Calculated properties

## Ir(acac)3* -> Ir(CH₃C(O)CC(CH₃)O)(acac)2* + H* on Ir(211), CH₃ precoverage 5.5 per nm², 1.82 nm² cell, acac: acetylacetonate
optB88-vdW//rev-vdW-DF2 results
remark: the same calculation in rev-vdW-DF2 missed its lab check on clean surfaces' barriers; any barrier to entering the layer is left out
apparent activation barrier, referenced to the gas-phase reactant: -0.34 eV

## Zn(C₂H₅)₂* → Zn(C₂H₅)* + C₂H₅* step on acac-precovered Mo(110) (2.3 acac nm⁻²), 1.75 nm² cell, acac: acetylacetonate
r²SCAN+rVV10//rev-vdW-DF2 results
remark: the same calculation in rev-vdW-DF2 missed its lab check on clean surfaces' barriers; the layer has a lower arrangement that the search missed
apparent activation barrier, referenced to the gas-phase reactant: -1.30 eV

## reaction Rh(EtCp)(chd)* → Rh(chd)* + (EtCp)* on Rh(111) precovered with 7.6 O per nm², 1.57 nm² cell, chd: 1,3-cyclohexadiene
RPBE//rev-vdW-DF2 results
remark: the layer has a lower arrangement that the search missed; counts from the reactant's rearranged layer; the top may be too high, as its layer is in a higher form than the reactant's; the search may have missed a lower arrangement of the layer; any barrier to entering the layer is left out; DFT didn't follow the whole path
apparent activation barrier, referenced to the gas-phase reactant: 2.18 eV

## CH₃CH(CH₃)OH(ads) → CH₃C(CH₃)OH(ads) + H(ads) on Ru(0001) with 1.3 nm⁻² of preadsorbed hexafluoroacetylacetonate, 1.59 nm² cell, hfac: hexafluoroacetylacetonate
optB88-vdW//rev-vdW-DF2 results
remark: the same calculation in rev-vdW-DF2 missed its lab check on clean surfaces' barriers; any barrier to entering the layer is left out
apparent activation barrier, referenced to the gas-phase reactant: -0.51 eV

## reaction CoCp(CO)2* → Co(CO)2* + (Cp)* on Co/Si-terminated CoSi(100) precovered with 14.1 Si per nm², 1.56 nm² cell
optB88-vdW//rev-vdW-DF2 results
remark: the same calculation in rev-vdW-DF2 missed its lab check on clean surfaces' barriers; the barrier may be too high, as the path starts above the reactants' lowest state; the surface itself rearranges; DFT didn't follow the whole path
apparent activation barrier, referenced to the gas-phase reactant: -0.89 eV

## Ta(CH₃)₃Cl₂(ads) → Ta(CH₃)₃Cl(ads) + Cl(ads) on Al₃Ta(110) (Al termination, Ta precoverage 17.9 nm⁻²), 1.4 nm² cell
optB88-vdW//rev-vdW-DF2 results
remark: the same calculation in rev-vdW-DF2 missed its lab check on clean surfaces' barriers
apparent activation barrier, referenced to the gas-phase reactant: -5.14 eV

## Si₃H₈(ads) → SiH₃SiHSiH₃(ads) + H(ads) on Mo₃Si(110) (Si termination, Br precoverage 7.4 nm⁻²), 1.35 nm² cell
r²SCAN+rVV10//rev-vdW-DF2 results
remark: the same calculation in rev-vdW-DF2 missed its lab check on clean surfaces' barriers; the saddle has no imaginary mode on a rigid slab
apparent activation barrier, referenced to the gas-phase reactant: 0.66 eV

## decomposition of SiH₃N(CH₃)₂* to SiH₂N(CH₃)₂* + H* over Ni/Si-terminated NiSi(111) in the presence of coadsorbed PF₃ (2.6 nm⁻²), 1.16 nm² cell
RPBE//rev-vdW-DF2 results
remark: the saddle has no imaginary mode on a rigid slab; the layer rearranges into a higher form than its reference, and a lower one may exist
apparent activation barrier, referenced to the gas-phase reactant: 1.01 eV

## SiH₃N(CH₃)₂(ads) → SiH₂N(CH₃)₂(ads) + H(ads) on NbSi₂(101̄2) (Si termination, F precoverage 16.3 nm⁻²), 1.53 nm² cell
rev-vdW-DF2 results
remark: this method missed its lab check on clean surfaces' barriers; the layer has a lower arrangement that the search missed; the surface itself rearranges; the layer rearranges into a higher form than its reference, and a lower one may exist; may include a further rebuilding of the surface
apparent activation barrier, referenced to the gas-phase reactant: 0.40 eV